Computed values

InP, P(i) center, charge 0, spin 1/2, about Cs symmetry, nucleus: P with 4 In at 2.55 to 2.58 Å, 3.4 Å from the atom with the most spin, mean of 2 alike; hybrid DFT (HSE06) (remark: the isotropic part lacks core polarization); A_iso(³¹P) 80.8 MHz; axial hyperfine parameter b of phosphorus-31 (with A∥ = a + 2b) 6.66 MHz
GaP, P(i) center, charge 0, spin 1/2, about Cs symmetry, nucleus: P with 4 Ga at 2.33 to 2.37 Å, 4.66 Å from the atom with the most spin, mean of 2 alike; r2SCAN on HSE06 geometries (remark: the isotropic part lacks core polarization); A_iso(³¹P) 82.1 MHz; axial hyperfine parameter b of phosphorus-31 (with A∥ = a + 2b) 10.6 MHz
alpha-quartz SiO2, nearest-neighbor P(Si)–Ge(Si) pair, charge 0, spin 1/2, about C1 symmetry, nucleus: P with 4 O at 1.49 to 1.55 Å, part of the defect, 3.17 Å from the atom with the most spin; hybrid DFT (HSE06) (remark: this charge is never the stable one; the isotropic part lacks core polarization); A_iso(³¹P) 8.15 MHz; axial hyperfine parameter b of phosphorus-31 (with A∥ = a + 2b) 5.04 MHz
beta-Si3N4 in P63/m, P on Si's site, charge 0, spin 1/2, about C1 symmetry, nucleus: P with 4 N at 1.67 to 1.81 Å, part of the defect and with the most spin; PBEsol on HSE06 geometries (remark: this charge is never the stable one; the isotropic part lacks core polarization; in a test radical the isotropic part was over 25% off the all-electron value); A_iso(³¹P) 630 MHz; axial hyperfine parameter b of phosphorus-31 (with A∥ = a + 2b) 113 MHz